DFT results

compound	symmetry	case	method	remark	result
Zr$_{4}$Ir$_{4}$FeCoNi$_{2}$Al$_{4}$	I$\bar{4}$2m	+4.5% biaxial strain in the (001) plane	PBEsol+DMFT	-	calculated E$_{gap}$ 0.00 eV
Cr$_{2}$Ga$_{2}$SeS$_{5}$	Cm	spins alternating (001) planes	HSE	-	calculated E$_{gap}$ 2.11 eV
SrYAuS$_{3}$	C2/m	-	WC	doubtful: it includes the strain energy of another functional's geometry	relative energy E$_{rel}$ (reference: P21/m structure) 25.75 meV/atom
AuSn$_{2}$Bi	R$\bar{3}$m	-	BLYP	-	electronic DOS in a window of about ±0.2 eV centered on the Fermi energy 0.535 states/eV per atom; average Fermi velocity 8.955 10⁵ m/s
MnPdPtO6	P-31c	spins ferromagnetic	LDA+U	-	total magnetic moment per atom 0.33 μ_B/atom
Nb$_{2}$SbO$_{7}$F	Cmmm	+1.5% biaxial strain in the (001) plane	mBJ	-	electron band mass 0.36 m_e
Ag3P11	Cm	-1% biaxial strain in the (100) plane	r²SCAN	-	energy at which optical absorption first reaches 10 per micrometre 1.954 eV; 589 nm reflectivity 37.82 %; RI at 589 nm 4.093; Im(ñ) at 589 nm 0.628; RI at 193 nm 1.854; Im(ñ) at 193 nm 2.201
CaLiGe	P6$_{3}$/mmc	-	r²SCAN	doubtful	electronic DOS in a window of about ±0.2 eV centered on the Fermi energy 0.501 states/eV per atom
KMgBiI6	P312	+1.5% biaxial strain in the (0001) plane, other dimensions held	r2SCAN+rVV10	-	electron band mass 0.97 m_e
HfZr$_{2}$Ni$_{4}$Ge$_{4}$	Immm	-	GGA-PBEsol	-	E$_{form}$ -0.77 eV atom⁻¹
Rb2TlCl5	I4mm	-	GGA-PBEsol	doubtful	hole conductivity effective mass (directional harmonic mean) 1.679 m_e
C$_{12}$H$_{36}$Cl$_{12}$O$_{6}$S$_{6}$Tc$_{3}$	P$\bar{1}$	at 3 GPa	DFT-LDA	-	calculated E$_{gap}$ 0.62 eV
Co2Ag2Cu	I4mm	-	PET-OMat-S (machine-learned potential)	-	incompressibility 119 GPa
RbYCl$_{2}$Br$_{2}$	R3m	-	GW (G0W0@PBE)	-	calculated smallest direct gap 6.509 eV
Pt5S	C2/m	-	GGA-PBEsol	-	incompressibility 233 GPa
Li$_{7}$TaO$_{6}$	R3	-	r²SCAN	doubtful	electron band mass 2.67 m_e
Sr$_{2}$Zr$_{3}$O$_{8}$	C2/m	at 4 GPa	r²SCAN	-	V/N 14.9 A^3/atom
BaMgCo$_{5}$P$_{2}$	P4/mmm	-	GGA-PBEsol	-	D$_{calc}$ 6.444 g/cm3; mean distance to the closest neighbouring atom 2.367 Å; lattice constant a 3.859 Å; Co-site bond distance averaged over the first neighbor shell 2.434 Å
Al$_{5}$BNP$_{3}$As$_{2}$	Pm	-	r²SCAN	-	E$_{form}$ -0.52 eV atom⁻¹
C6H2B2Cl2S4	P-1	at 2 GPa	HSE06+D3	-	V/N 15.4 A^3/atom
Mg4Nb2Se9	P63/m	-	GGA-PBEsol	-	E$_{form}$ -0.87 eV atom⁻¹
Ti$_{4}$WC$_{4}$N	R$\bar{3}$m	-	AM05	-	electronic DOS in a window of about ±0.2 eV centered on the Fermi energy 0.348 states/eV per atom
Cu$_{2}$PbS$_{2}$Te	Imm2	-	WC	-	electronic DOS in a window of about ±0.2 eV centered on the Fermi energy 0.733 states/eV per atom
InHBrI	P3m1	-	rev-vdW-DF2	-	E$_{form}$ -0.26 eV atom⁻¹